First-principles data

compound, case, method, remark, EB − ⟨EB⟩ for O 1s (average taken inside the amorphous SiO2 without the defect) [eV]
SiO2/Si0.75Ge0.25(110) strained to Si, O atom (bonded to 1 B at 1.35 Å and 1 Si at 1.60 Å with an angle of 151°; bonded to the added B; 4.2 Å into the amorphous SiO2 from the interface) at a Si dangling bond (backed by three O) with B in place of the Si (charge 0; 4.1 Å into the amorphous SiO2 from the interface) in a stack, HSE06 ΔSCF, atoms' shifts narrowly missed their lab check; one small model of the interface, 0.02